First-principles data

## ZnInGaO₄ (R3m), In-site Li (Li_{In}), ordered approximant, net defect charge -2 e
DFT-r2SCAN results
remark: rough, as an atom is too loosely held to be harmonic
stretching force constant between Li and O (the 3 nearest O): -0.6 eV/Å²
stretching force constant between Li and O (the 4th to 6th nearest O): -0.7 eV/Å²